DFT results

crystal & case & method & remark & d$_{avg}$ of the bonds involved in the stretching mode [angstrom] \\
\hline
α-cristobalite SiO$_2$(101) with a single-silanol density of 4.9 nm⁻² & band of the O-H stretch of weakly hydrogen-bonded OH bonded to Si (one mode per cell) at the reacting site after the step O-HfCl3* + N2H4 → O-HfCl2(NHNH2)* + HCl (earlier: HfCl4 binds at O-H and loses Cl as HCl), 1.6 nm² cell & PBEsol & the product may have lower forms & 0.978 \\
Si(100)-(2×1) surface made up of H–Si–Si–OH dimers with all OH groups on one side of the row & band of the Si-O stretch of O bonded to Hf and Si (mixed with the Hf-O stretch of O bonded to Hf and Si; one mode per cell) at the reacting site after the step O-H* + Hf(NEtMe)4 → O-Hf(NEtMe)3* + HNEtMe, 1.2 nm² cell & PBEsol & the product may have lower forms & 1.651 \\